Calculated properties

Q: What does TASK give for an O vacancy with added 2 H near the interface of orthorhombic Hf0.5Zr0.5O2(100) on amorphous SiO2 (in orthorhombic Hf0.5Zr0.5O2, 0.3 Å from interface 1) (remark: one site in one model; shallow levels aren't counted; the passivant doesn't stay bonded at the defect)?
A: The stable charge with the Fermi level at the VBM of orthorhombic Hf0.5Zr0.5O2 is 4 e and the stable charge with the Fermi level at the CBM of orthorhombic Hf0.5Zr0.5O2 is -2 e.